DFT results

Ag1 Ca2 Ni2 in Immm
functional: r2SCAN
Drude plasma frequency: 4.00 eV
r.m.s. Fermi speed: 5.51 ×10⁵ m/s
bulk resistivity × electron mean free path: 17.5 ×10⁻¹⁶ Ω m²
minimum plasma energy ħω_p: 3.67 eV
ω_p,max: 4.53 eV
product of bulk resistivity and mean free path (ρ_0λ) along the optimal axis: 14.2 ×10⁻¹⁶ Ω m²

Ga1 In2 Mg4 in Cmcm
functional: r2SCAN
Drude plasma frequency: 5.54 eV
r.m.s. Fermi speed: 8.42 ×10⁵ m/s
bulk resistivity × electron mean free path: 14.5 ×10⁻¹⁶ Ω m²
minimum plasma energy ħω_p: 5.26 eV
ω_p,max: 5.90 eV
product of bulk resistivity and mean free path (ρ_0λ) along the optimal axis: 13.8 ×10⁻¹⁶ Ω m²

Ni3 Pt4 Ti2 in C2/m
functional: r2SCAN
Drude plasma frequency: 2.87 eV
r.m.s. Fermi speed: 2.48 ×10⁵ m/s
bulk resistivity × electron mean free path: 16.4 ×10⁻¹⁶ Ω m²
minimum plasma energy ħω_p: 2.63 eV
ω_p,max: 2.99 eV
product of bulk resistivity and mean free path (ρ_0λ) along the optimal axis: 13.9 ×10⁻¹⁶ Ω m²

Al2 Mn1 Ti6 in P-62m
functional: r2SCAN
Drude plasma frequency: 1.24 eV
r.m.s. Fermi speed: 1.08 ×10⁵ m/s
bulk resistivity × electron mean free path: 37.5 ×10⁻¹⁶ Ω m²
minimum plasma energy ħω_p: 1.14 eV
ω_p,max: 1.42 eV
product of bulk resistivity and mean free path (ρ_0λ) along the optimal axis: 30.0 ×10⁻¹⁶ Ω m²

La3NSe2 in C2/c
functional: r2SCAN+rVV10
Drude plasma frequency: 3.77 eV
r.m.s. Fermi speed: 5.61 ×10⁵ m/s
bulk resistivity × electron mean free path: 20.3 ×10⁻¹⁶ Ω m²
minimum plasma energy ħω_p: 2.52 eV
ω_p,max: 4.53 eV
product of bulk resistivity and mean free path (ρ_0λ) along the optimal axis: 15.4 ×10⁻¹⁶ Ω m²

Ti3V3Sn2 in Pmm2
functional: r2SCAN
Drude plasma frequency: 1.66 eV
r.m.s. Fermi speed: 1.48 ×10⁵ m/s
bulk resistivity × electron mean free path: 28.6 ×10⁻¹⁶ Ω m²
minimum plasma energy ħω_p: 1.43 eV
ω_p,max: 1.97 eV
product of bulk resistivity and mean free path (ρ_0λ) along the optimal axis: 21.9 ×10⁻¹⁶ Ω m²

Co1 Rh2 Se2 in Ibam
functional: r2SCAN
Drude plasma frequency: 2.36 eV
r.m.s. Fermi speed: 2.76 ×10⁵ m/s
bulk resistivity × electron mean free path: 26.7 ×10⁻¹⁶ Ω m²
minimum plasma energy ħω_p: 1.66 eV
ω_p,max: 2.70 eV
product of bulk resistivity and mean free path (ρ_0λ) along the optimal axis: 21.0 ×10⁻¹⁶ Ω m²

AuScSnTe3 in Cmcm
functional: r2SCAN+rVV10
Drude plasma frequency: 1.29 eV
r.m.s. Fermi speed: 4.14 ×10⁵ m/s
bulk resistivity × electron mean free path: 127 ×10⁻¹⁶ Ω m²
minimum plasma energy ħω_p: 1.01 eV
ω_p,max: 1.57 eV
product of bulk resistivity and mean free path (ρ_0λ) along the optimal axis: 80.0 ×10⁻¹⁶ Ω m²

Os4 P12 Y1 in Im-3
functional: r2SCAN
Drude plasma frequency: 1.70 eV
r.m.s. Fermi speed: 2.49 ×10⁵ m/s
bulk resistivity × electron mean free path: 46.3 ×10⁻¹⁶ Ω m²

Ir1 Ru3 V2 in P2/m
functional: r2SCAN
Drude plasma frequency: 5.14 eV
r.m.s. Fermi speed: 4.20 ×10⁵ m/s
bulk resistivity × electron mean free path: 8.82 ×10⁻¹⁶ Ω m²
minimum plasma energy ħω_p: 3.48 eV
ω_p,max: 6.51 eV
product of bulk resistivity and mean free path (ρ_0λ) along the optimal axis: 5.65 ×10⁻¹⁶ Ω m²

Ce2 Co1 Ge1 in P21/m
functional: r2SCAN
Drude plasma frequency: 1.76 eV
r.m.s. Fermi speed: 1.58 ×10⁵ m/s
bulk resistivity × electron mean free path: 27.9 ×10⁻¹⁶ Ω m²
minimum plasma energy ħω_p: 1.60 eV
ω_p,max: 1.88 eV
product of bulk resistivity and mean free path (ρ_0λ) along the optimal axis: 23.7 ×10⁻¹⁶ Ω m²

Hf5ZnBi3 in P63/mcm
functional: r2SCAN
Drude plasma frequency: 2.55 eV
r.m.s. Fermi speed: 3.88 ×10⁵ m/s
bulk resistivity × electron mean free path: 31.6 ×10⁻¹⁶ Ω m²
minimum plasma energy ħω_p: 2.38 eV
ω_p,max: 2.86 eV
product of bulk resistivity and mean free path (ρ_0λ) along the optimal axis: 26.4 ×10⁻¹⁶ Ω m²

SrAl12 in I4/mmm
functional: r2SCAN
Drude plasma frequency: 7.19 eV
r.m.s. Fermi speed: 9.51 ×10⁵ m/s
bulk resistivity × electron mean free path: 9.61 ×10⁻¹⁶ Ω m²
minimum plasma energy ħω_p: 6.91 eV
ω_p,max: 7.73 eV
product of bulk resistivity and mean free path (ρ_0λ) along the optimal axis: 8.55 ×10⁻¹⁶ Ω m²

Cr9CoB6 in I4/m
functional: r2SCAN
Drude plasma frequency: 2.11 eV
r.m.s. Fermi speed: 1.73 ×10⁵ m/s
bulk resistivity × electron mean free path: 20.6 ×10⁻¹⁶ Ω m²
minimum plasma energy ħω_p: 1.60 eV
ω_p,max: 2.32 eV
product of bulk resistivity and mean free path (ρ_0λ) along the optimal axis: 17.2 ×10⁻¹⁶ Ω m²

Ga4 Ir3 Sr2 Zn1 in P-4m2
functional: r2SCAN
Drude plasma frequency: 4.13 eV
r.m.s. Fermi speed: 5.31 ×10⁵ m/s
bulk resistivity × electron mean free path: 15.6 ×10⁻¹⁶ Ω m²
minimum plasma energy ħω_p: 3.22 eV
ω_p,max: 4.52 eV
product of bulk resistivity and mean free path (ρ_0λ) along the optimal axis: 12.9 ×10⁻¹⁶ Ω m²

In4 Ni1 in Im-3m
functional: r2SCAN
Drude plasma frequency: 7.58 eV
r.m.s. Fermi speed: 10.3 ×10⁵ m/s
bulk resistivity × electron mean free path: 9.10 ×10⁻¹⁶ Ω m²